Compound & Case & Method & Remark & Apparent activation barrier, referenced to the gas-phase reactant [eV] & Change in transition-state energy from the clean surface, with both energies relative to the gas [eV] \\
\hline
dissociation of adsorbed N$_2$H$_4$ into adsorbed NH$_2$NH and H on Cl-precovered Mo(110) (8.9 Cl atoms per nm²) & periodic surface cell of 1.12 square nanometres & r²SCAN+rVV10//rev-vdW-DF2 & the same calculation in rev-vdW-DF2 missed its lab check on clean surfaces' barriers; the barrier may be too high, as the path starts above the reactants' lowest state; the layer rearranges into a higher form than its reference, and a lower one may exist & 0.45 & 1.74 \\